Sn2SiC in Pmn21 by r2SCAN meta-GGA → electronic density of states near the Fermi level (within about 0.4 eV) 0.328 states/eV per atom
(010)-oriented Ti3SeS2 surface in Cm, 4.9 Å thick film by RPBE → vacuum work function 3.54 eV
sodium barium palladium hydride NaBaPdH3 in P63/mmc, strontium substituting for sodium (Sr_Na), 1 in every 6 substituted by revPBE → net spin magnetic moment per cell 0.999 Bohr magnetons, largest on-site spin moment 0.139 Bohr magnetons
ZrTiC2 in R-3m by revPBE → electronic density of states near the Fermi level (within about 0.4 eV) 0.162 states/eV per atom
Ge2STe in Cm, (010) surface, 10.0 Å film by HSE06 hybrid DFT → electron affinity 4.03 eV
Cs2BrCl in Fm-3m by r2SCAN meta-GGA → isotropic aggregate V_S 1.501 km/s, Debye temperature (elastic) 147.8 K
indium aluminum phosphide InAl3P4 in I-42m, neutral indium antisite on the aluminum site (In_Al) (site 2 of 2), 32-atom supercell by r²SCAN+rVV10 → computed width of the largest electronic gap close to E_F 1.878 eV, computed energy gap between occupied and unoccupied states 1.878 eV
(001)-oriented orthorhombic barium chloride surface in Pnma, 18.7 Å thick film by DFT (PBEsol) → mean nearest-neighbour (NN) spacing 3.054 Å, z_max − z_min of the slab's atomic positions 17.27 Å, smallest interatomic separation 3.004 Å